Crystal & Space group & Method & Remark & Formation energy [eV atom⁻¹] \\
\hline
indium gallium aluminum nitride (InGa$_4$AlN$_6$) & No. 156 & r2SCAN & - & -0.67 \\
lithium cadmium arsenide (LiCdAs) & No. 166 & BEEF-vdW & - & -0.31 \\
hexagonal zirconium monoxide & - & HSE06 & - & -2.79 \\
chromium iron iridium nitride (CrFe$_5$Ir$_2$N$_2$) & No. 139 & PET-OMat-S (machine-learned potential) & - & -0.08 \\
SnZr2Se3Te3 & Cm & r2SCAN & doubtful: it includes the strain energy of another functional's geometry & -0.92 \\
ZrSi$_5$N$_8$ & No. 216 & HSE06 & - & -0.95 \\
InGeP & No. 8 & optB88-vdW & doubtful: it includes the strain energy of another functional's geometry & 0.23 \\
Ta4Cr & I4/m & HSE06 & - & 0.16 \\
intermetallic TiNbMoIr & No. 216 & SevenNet-l3i5 (machine-learned potential) & - & -0.47 \\
Ti$_2$GeN & No. 194 & MS-PBEl & - & -1.19 \\
SrHfPtAs2 & I-4m2 & vdW-DF-cx & - & -0.97 \\
lanthanum cobalt aluminum germanide (LaCoAl$_4$Ge$_2$) & No. 166 & SevenNet-l3i5 (machine-learned potential) & - & -0.51 \\
ordered ScSe$_{0.5}$S$_{0.5}$ & No. 194 & WC & - & -1.93 \\
CaTaNO2 & I4/mcm & MACE-MPA-0+D3(BJ) (machine-learned potential) & - & -2.57 \\
LaYIn2O6 & Pmn21 & LDA & doubtful: it includes the strain energy of another functional's geometry & -2.79 \\
Cd$_4$HgSe$_2$Te$_3$ & No. 160 & PBEsol & - & -0.39 \\
Cd$_6$Se$_3$TeS$_2$ & No. 157 & HSE06 & - & -0.74 \\
strontium zirconium lead oxide (Sr$_2$ZrPbO$_6$) & No. 146 & WC & doubtful: it includes the strain energy of another functional's geometry & -2.59 \\
ZnBi2SnO6 & R3 & r2SCAN+D3(BJ)-ATM & - & -1.52 \\
intermetallic KIn$_2$ & No. 74 & r2SCAN+SOC & - & -0.28 \\
L13 Pt$_3$Cu & - & LDA & doubtful: it includes the strain energy of another functional's geometry & -0.09 \\
gallium tin oxide (GaSnO$_3$) & No. 162 & r2SCAN & - & -1.74 \\
InGa$_3$SbAs$_3$ & No. 6 & PBEsol & - & -0.21 \\
HfSnSe$_2$Te$_2$ & No. 164 & rVV10 & - & -0.53 \\